With DFT-PBEsol, we obtain for cubic Cu₄RhTi (space group F-43m, cubic) an average DOS within approximately ±0.2 eV of the Fermi level of 0.747 states/eV per atom.

Calculations on orthorhombic CdPb₃Te₄ (space group Amm2, orthorhombic) with SevenNet-0 (machine-learned potential) (remark: doubtful: it includes the strain energy of another functional's geometry) yield a formation enthalpy of -0.34 eV/atom.

With DFT-PBEsol, we obtain for monoclinic SrSi₄O₉ (space group C2, monoclinic) an average electron effective mass of 0.51 m_e.

Calculations on monoclinic Cu₇Au₃ (space group C2/m, monoclinic) with DFT-HSE06 yield a formation enthalpy of -0.07 eV/atom.

With PBEsol+DMFT, we obtain for hexagonal PdSrAs (space group P-6m2, hexagonal) a largest long-lived d-shell local moment in the paramagnetic state of 0.023 Bohr magnetons, a largest equal-time local magnetic moment of any d shell of 0.651 Bohr magnetons and a mass enhancement m*/m of 1.015.

With HSE12s, we obtain for tetragonal AgPt₂Sc (space group P4/mmm, tetragonal) an average DOS within approximately ±0.2 eV of the Fermi level of 0.139 states/eV per atom.

Calculations on rhombohedral SnC (space group R3m, rhombohedral) with DFT-PBEsol yield an atomic volume of 15.9 Å³ per atom.

With PET-OMat-S (machine-learned potential), we obtain for VCuSn2 (space group P4/mmm) (remark: not the ground state) a lowest zone-centre optic mode frequency (negative when imaginary) of -46.93 1/cm.

Calculations on hexagonal NiS₂ (space group P6₃mc, hexagonal) (-2.4% uniaxial strain along [11-20]) with optB86b-vdW yield an average DOS within approximately ±0.2 eV of the Fermi level of 0.364 states/eV per atom.

With DFT-PBEsol, we obtain for tetragonal RhPrSi (space group P4/nmm, tetragonal) (on the lattice of PrCoSi) an average DOS within approximately ±0.2 eV of the Fermi level of 2.393 states/eV per atom, a spin polarization P close to the Fermi level of 86.99 % and a maximum spin magnetic moment on a single atom of 1.927 Bohr magnetons.

Calculations on Sr2Ir (space group Fm-3m) with r2SCAN-L yield a formation enthalpy of -0.18 eV/atom.

With DFT-PBEsol, we obtain for HfW3Se5Te3 (space group P3m1) an average DOS within approximately ±0.4 eV of the Fermi level of 0.513 states/eV per atom.